Simulation summary

GaBAsSb (Pmm2), neutral Ga-on-Sb antisite, 32-atom cell by r²SCAN+SOC => density of states within about 0.4 eV of the Fermi energy 0.081 states/eV per atom
D022 niobium trialuminide (I4/mmm) by PBEsol => density of states within about 0.4 eV of the Fermi energy 0.172 states/eV per atom
hexagonal Sr3Ca2Sb3 (P6_3/mcm), neutral O interstitial, supercell size: 32 atoms by r²SCAN-L => density of states within about 0.4 eV of the Fermi energy 0.218 states/eV per atom
ZrTi5C6 (P4/mmm) by r²SCAN+D3(BJ) => density of states within about 0.4 eV of the Fermi energy 0.138 states/eV per atom
YNiZn4 (P-6m2), Ga substituting for Zn (8-fold site), 4.17% Ga by HSE06 => density of states within about 0.4 eV of the Fermi energy 0.400 states/eV per atom
AgCu2TiS4 (I-42m) by r²SCAN+SOC => density of states within about 0.4 eV of the Fermi energy 0.654 states/eV per atom
Ta2W3MoN6 (Cm) by r2SCAN => density of states within about 0.4 eV of the Fermi energy 0.451 states/eV per atom
trigonal PdAu3In3Sn3 (P3m1) by SCAN+rVV10 (remark: doubtful) => density of states within about 0.4 eV of the Fermi energy 0.298 states/eV per atom
Ca6YSe8 (Fm-3m) by rev-vdW-DF2 => density of states within about 0.4 eV of the Fermi energy 0.384 states/eV per atom
trigonal SnSi3 (P3m1) by PBEsol => density of states within about 0.4 eV of the Fermi energy 0.099 states/eV per atom
HfZrMo2Si2 (Pmn21) by PBEsol => density of states within about 0.4 eV of the Fermi energy 0.463 states/eV per atom, excess enthalpy over a mechanical mixture of Pnma HfMoSi and Pnma ZrMoSi 0.590 meV/atom
Zr2VFe3 (R-3m), Ta substituting for Zr, 1 in 8 by PBEsol => density of states within about 0.4 eV of the Fermi energy 1.064 states/eV per atom, spin polarisation of the electronic states near the Fermi level -17.53 %, net spin magnetic moment per cell 6.276 μB, largest local magnetic moment (spin contribution) 0.851 μB
tetragonal Hf4NbN4 (I4/m), neutral H interstitial, supercell size: 36 atoms by PBEsol => density of states within about 0.4 eV of the Fermi energy 0.299 states/eV per atom
monoclinic Sn7Ge4Si3 (Cm), Al substitutional on Ge (next to 3 Ge and 1 Sn), 1 in every 12 substituted by r²SCAN+D3(BJ)-ATM => density of states within about 0.4 eV of the Fermi energy 0.108 states/eV per atom
cubic IrSn2 (Fm-3m), Sb substitutional on Sn, 1 in every 16 substituted by r2SCAN => density of states within about 0.4 eV of the Fermi energy 0.393 states/eV per atom
tetragonal YC2 (I4/mmm) by MS1 => density of states within about 0.4 eV of the Fermi energy 0.241 states/eV per atom
rhombohedral ZrTi3NbN5 (R3m) by HSE06 => density of states within about 0.4 eV of the Fermi energy 0.333 states/eV per atom
monoclinic Ni5Cu3In4 (P2/m), neutral missing Cu atom (next to 2 Cu, 4 In and 6 Ni), supercell size: 24 atoms by r²SCAN+SOC => density of states within about 0.4 eV of the Fermi energy 0.512 states/eV per atom
cubic titanium(IV) carbide, Cu substitutional on Ti, 1 in every 16 substituted by vdW-DF3-opt1 => density of states within about 0.4 eV of the Fermi energy 0.221 states/eV per atom
MgZnGaAl2 (I4mm) by AM05 => density of states within about 0.4 eV of the Fermi energy 0.237 states/eV per atom
CeS2 (P4/nmm) by PBEsol => density of states within about 0.4 eV of the Fermi energy 2.771 states/eV per atom
ReO3-type titanous fluoride, Hf substitutional on Ti, 1 in every 8 substituted by r2SCAN => density of states within about 0.4 eV of the Fermi energy 0.480 states/eV per atom, spin polarisation of the electronic states near the Fermi level 99.96 %, net spin magnetic moment per cell 8 μB, largest local magnetic moment (spin contribution) 0.960 μB
rhombohedral In3GaPSb3 (R3m), Si substitutional on P, 1 in every 4 substituted by mBEEF => density of states within about 0.4 eV of the Fermi energy 0.158 states/eV per atom
CaYSc2Se4 (P2/m), neutral Se vacancy (next to 1 Ca, 3 Sc and 2 Y), 32-atom cell by LDA => density of states within about 0.4 eV of the Fermi energy 0.536 states/eV per atom
1T-vanadium(IV) sulfide (P-3m1) by HSE06+D3(BJ) => density of states within about 0.4 eV of the Fermi energy 0.058 states/eV per atom, spin polarisation of the electronic states near the Fermi level 40.66 %, largest local magnetic moment (spin contribution) 1.137 μB
rutile-type ruthenia, P substitutional on Ru, P doping level: 25% by r2SCAN => density of states within about 0.4 eV of the Fermi energy 0.320 states/eV per atom
ScTiPd2 (P4/mmm) by r2SCAN => density of states within about 0.4 eV of the Fermi energy 1.034 states/eV per atom
Au7AgIn2Sb2 (C2/m) by r2SCAN => density of states within about 0.4 eV of the Fermi energy 0.387 states/eV per atom
monoclinic Ta4Nb2C5 (C2/m), Cl substitutional on C (site 3 of 3), Cl doping level: 6.67% by PBEsol => density of states within about 0.4 eV of the Fermi energy 0.337 states/eV per atom
orthorhombic FeCo2B4 (Immm) by HSE06 => density of states within about 0.4 eV of the Fermi energy 0.189 states/eV per atom, spin polarisation of the electronic states near the Fermi level -11.86 %, largest local magnetic moment (spin contribution) 2.892 μB
monoclinic ScZr2Au6 (C2/m) by PBEsol => density of states within about 0.4 eV of the Fermi energy 0.444 states/eV per atom
tetragonal HfRhNiZn (I-4m2), Mo substitutional on Hf, 1 in every 8 substituted by PBEsol => density of states within about 0.4 eV of the Fermi energy 0.435 states/eV per atom